First-principles data

PBEsol on r2SCAN geometries gives an added nickel atom in amorphous SiOₓ at x = 1.5 (net charge +1, Fermi energy at midgap, cell average over ground-state sites) (remark: not checked against measurements; the glass is a bond-switching model; this method may prefer other sites) a solution energy (against bulk Ni) of 2.83 eV and a solution energy (against a free Ni atom) of -2.63 eV.

r2SCAN gives K interstitial in a-TiB2 (largest-void insertion with ionic relaxation, mean of the per-site values) (remark: not checked against measurements; a learned potential made the glass; the glass settled further at some sites; an estimate, as the glass settled further at some sites) a solution energy (against bulk K) of 3.14 eV.

PBEsol on r2SCAN geometries gives Zn at the Si position (Zn(Si)) in cobalt disilicide (CoSi2) (space group Fm-3m) (remark: not checked against measurements) a solution energy (against bulk Zn and bulk Si) of 1.45 eV.

r2SCAN+rVV10 on rescaled r2SCAN geometries gives Cl bound to the W vacancy in tungsten carbide (WC) (space group P-6m2) (Cl at W vacancy, 5 W and 5 C neighbours, host C displaced off lattice sites, vacancy formation included, Cl2 gas and elemental W references) (remark: not checked against measurements) a solution energy (without zero-point energy) of 8.31 eV and a solution energy (with zero-point energy from r2SCAN) of 8.36 eV.

RPBE on r2SCAN geometries predicts that Fe at an interstitial site (Fe(i)) in dimolybdenum carbide (Mo2C) (space group Pbcn) (remark: not checked against measurements) has a solution energy (against bulk Fe) of 3.74 eV.

optB86b-vdW on r2SCAN geometries gives Sn at the B position (Sn(B)) in hafnium diboride (HfB2) (space group P6/mmm) (rich limits from the elemental reference phases or the onset of spontaneous vacancy formation, neglecting secondary compound phases) (remark: not checked against measurements; may not be converged with the cell's size) a solution energy (Hf-rich, Sn from bulk Sn) of 6.37 eV and a solution energy (B-rich, Sn from bulk Sn) of 7.93 eV.

PBEsol on r2SCAN geometries predicts that Cu at an interstitial site (Cu(i)) in titanium monosilicide (TiSi) (space group Pnma) (remark: not checked against measurements) has a solution energy (against bulk Cu) of 2.53 eV.

PBEsol on r2SCAN geometries gives a Na substitutional (Na(W)) in tungsten (W) (space group Pm-3n) (most favorable crystallographically distinct site) (remark: not checked against measurements) a solution energy (against bulk Na) of 4.37 eV.

RPBE on rescaled r2SCAN geometries predicts that interstitial B in TiSi2 (space group Cmcm) (most stable site, B next to 3 Si and 2 Ti, B taken from B2H6 with release of H2) (remark: not checked against measurements) has a solution energy (without zero-point energy) of 2.31 eV and a solution energy (with zero-point energy from r2SCAN) of 2.01 eV.

r2SCAN predicts that O trapped at a vacancy of N in WN (space group Pm-3m) (O next to 4 W, including the vacancy's formation, O taken from O2 gas, removed N referred to the pure element) (remark: not checked against measurements) has a solution energy (without zero-point energy) of -2.19 eV and a solution energy (with zero-point energy) of -2.15 eV.

r2SCAN+rVV10 on r2SCAN geometries predicts that Mn interstitial in a-Si2N2O (total cell charge 0, mean over cells of the lowest-energy site) (remark: not checked against measurements; a learned potential made the glass; the guest binds to a flaw of the glass in some cells; the glass settled further in some cells) has a solution energy (against bulk Mn) of 0.41 eV and a solution energy (against a free Mn atom) of -3.04 eV.

r2SCAN gives Ni interstitial in a-Ni55W45 (largest-void insertion with ionic relaxation, mean of the per-site values) (remark: not checked against measurements; a learned potential made the glass) a solution energy (against bulk Ni) of 0.20 eV.

DD-PBE0 on r2SCAN geometries gives Na interstitial in a-GeS2 (net charge +1, Fermi energy at midgap, cell average over ground-state sites) (remark: not checked against measurements; a learned potential made the glass; the guest binds to a flaw of the glass in some cells; the glass settled further in some cells) a solution energy (against a free Na atom) of -2.83 eV.

r2SCAN gives Li interstitial in a-TaC (largest-void insertion with ionic relaxation, mean of the per-site values) (remark: not checked against measurements; a learned potential made the glass; the glass settled further at some sites; an estimate, as the glass settled further at some sites) a solution energy (against bulk Li) of -0.97 eV.

r2SCAN predicts that Mg at the Au position (Mg(Au)) in purple gold (AuAl2) (space group Fm-3m) (remark: not checked against measurements) has a solution energy (against bulk Mg and bulk Au) of 3.16 eV.

RPBE on r2SCAN geometries gives Ca at the Sc position (Ca(Sc)) in scandium trialuminide (Al3Sc) (space group Pm-3m) (rich limits from the elemental reference phases or the onset of spontaneous vacancy formation, neglecting secondary compound phases) (remark: not checked against measurements) a solution energy (Al-rich, Ca from bulk Ca) of -0.39 eV and a solution energy (Sc-rich, Ca from bulk Ca) of 1.36 eV.